{"compound": "AgLiMnS₂", "space_group": "No. 119", "method": "r2SCAN", "remark": "not the ground state", "magnetic moment per atom [μB per atom]": 0.99}